Calculations on Sr3Mn2IrO9 (P-3m1) with r2SCAN+U yield a nearest-neighbour bond length d(Mn–O) of 1.92 Å, a nearest-neighbour bond length d(Ir–O) of 1.93 Å and a nearest-neighbour bond length d(Sr–O) of 2.73 Å. Calculations on cubic LiNi2Si (Fm-3m) with DFT (r2SCAN) yield a nearest-neighbour bond length d(Li–Ni) of 2.38 Å and a nearest-neighbour bond length d(Ni–Si) of 2.38 Å. With DFT (r2SCAN), we obtain for tetragonal Mn3Ni12Sn (P4/mmm) a nearest-neighbour spacing d(Ni–Ni) of 2.49 Å, a nearest-neighbour bond length d(Mn–Ni) of 2.50 Å and a nearest-neighbour bond length d(Ni–Sn) of 2.55 Å. With DFT (r2SCAN), we obtain for orthorhombic YAu7Al5 (Imm2) a nearest-neighbour bond length d(Au–Al) of 2.60 Å and a nearest-neighbour bond length d(Y–Au) of 2.85 Å. Calculations on tetragonal Rh4CuZnGa2 (P4/mmm) with DFT (r2SCAN) yield a nearest-neighbour bond length d(Rh–Cu) of 2.58 Å, a nearest-neighbour bond length d(Rh–Ga) of 2.58 Å and a nearest-neighbour bond length d(Rh–Zn) of 2.58 Å. With DFT (r2SCAN), we obtain for orthorhombic TbSnGe (Cmcm) a nearest-neighbour spacing d(Ge–Ge) of 2.61 Å, a nearest-neighbour spacing d(Sn–Sn) of 2.94 Å and a nearest-neighbour bond length d(Tb–Ge) of 3.03 Å. Calculations on Ni9AlAs2 (P4/mmm) with DFT (r2SCAN) yield a nearest-neighbour bond length d(Ni–As) of 2.46 Å, a nearest-neighbour spacing d(Ni–Ni) of 2.48 Å and a nearest-neighbour bond length d(Ni–Al) of 2.50 Å. Calculations on orthorhombic FeNb4Te4 (Pbam) with r2SCAN+rVV10 yield a nearest-neighbour spacing d(Fe–Fe) of 2.40 Å, a nearest-neighbour bond length d(Fe–Nb) of 2.62 Å and a nearest-neighbour bond length d(Nb–Te) of 2.83 Å. Calculations on LaIrC2 (Amm2) with DFT (r2SCAN) yield a nearest-neighbour spacing d(C–C) of 1.37 Å, a nearest-neighbour bond length d(Ir–C) of 2.10 Å and a nearest-neighbour bond length d(La–C) of 2.84 Å. Calculations on monoclinic MgFe2Cr3O8 (Cm) with r2SCAN+U yield a nearest-neighbour bond length d(Mg–O) of 1.97 Å, a nearest-neighbour bond length d(Fe–O) of 1.99 Å and a nearest-neighbour bond length d(Cr–O) of 2.00 Å. Calculations on monoclinic CaNiCu (Cm) with DFT (r2SCAN) yield a nearest-neighbour spacing d(Ni–Ni) of 2.39 Å, a nearest-neighbour bond length d(Ni–Cu) of 2.44 Å, a nearest-neighbour bond length d(Ca–Cu) of 2.68 Å and a nearest-neighbour bond length d(Ca–Ni) of 2.69 Å. Calculations on RbK2PtO4 (I-4m2) with DFT (r2SCAN) yield a nearest-neighbour bond length d(Pt–O) of 1.88 Å, a nearest-neighbour bond length d(K–O) of 2.64 Å and a nearest-neighbour bond length d(Rb–O) of 2.92 Å. With DFT (r2SCAN), we obtain for tetragonal BaAu2SnSi (P4/nmm) a nearest-neighbour bond length d(Au–Si) of 2.49 Å, a nearest-neighbour bond length d(Au–Sn) of 2.92 Å and a nearest-neighbour bond length d(Ba–Au) of 3.47 Å. With r2SCAN+rVV10, we obtain for tetragonal Na4USe5 (I4/m) a nearest-neighbour bond length d(U–Se) of 2.65 Å and a nearest-neighbour bond length d(Na–Se) of 2.88 Å. With DFT (r2SCAN), we obtain for cubic WFeRuZn (F-43m) a nearest-neighbour bond length d(Fe–Zn) of 2.60 Å, a nearest-neighbour bond length d(W–Fe) of 2.60 Å and a nearest-neighbour bond length d(W–Ru) of 2.60 Å. Calculations on rhombohedral zinc tin arsenide (ZnSnAs2) (R3m) with r2SCAN+rVV10 yield a nearest-neighbour bond length d(Zn–As) of 2.43 Å and a nearest-neighbour bond length d(Sn–As) of 2.56 Å. Calculations on KB21H18 (C2) with DFT (r2SCAN) yield a nearest-neighbour bond length d(B–H) of 1.17 Å, a nearest-neighbour spacing d(B–B) of 1.74 Å and a nearest-neighbour bond length d(K–H) of 2.74 Å. Calculations on monoclinic CsIBr6 (C2/m) with r2SCAN+rVV10 yield a nearest-neighbour spacing d(Br–Br) of 2.39 Å, a nearest-neighbour bond length d(I–Br) of 2.69 Å and a nearest-neighbour bond length d(Cs–Br) of 3.58 Å. Calculations on orthorhombic CsLiAg2Br4 (I222) with r2SCAN+rVV10 yield a nearest-neighbour bond length d(Li–Br) of 2.52 Å, a nearest-neighbour bond length d(Ag–Br) of 2.54 Å and a nearest-neighbour bond length d(Cs–Br) of 3.53 Å. Calculations on hexagonal SrCa2Ag6 (P6/mmm) with DFT (r2SCAN) yield a nearest-neighbour spacing d(Ag–Ag) of 2.70 Å, a nearest-neighbour bond length d(Ca–Ag) of 3.31 Å and a nearest-neighbour bond length d(Sr–Ag) of 3.34 Å. With DFT (r2SCAN), we obtain for tetragonal Ba4PuN5 (I4) a nearest-neighbour bond length d(Pu–N) of 2.05 Å and a nearest-neighbour bond length d(Ba–N) of 2.72 Å. Calculations on tetragonal CsScSe4 (P4/nbm) with r2SCAN+rVV10 yield a nearest-neighbour spacing d(Se–Se) of 2.40 Å, a nearest-neighbour bond length d(Sc–Se) of 2.85 Å and a nearest-neighbour bond length d(Cs–Se) of 3.65 Å. Calculations on tetragonal VPd2Au (P4/mmm) with DFT (r2SCAN) yield a nearest-neighbour bond length d(V–Pd) of 2.68 Å and a nearest-neighbour spacing d(Au–Au) of 2.79 Å. Calculations on orthorhombic SrMgIn2 (Cmcm) with DFT (r2SCAN) yield a nearest-neighbour spacing d(In–In) of 2.94 Å, a nearest-neighbour bond length d(Mg–In) of 3.07 Å and a nearest-neighbour bond length d(Sr–In) of 3.42 Å.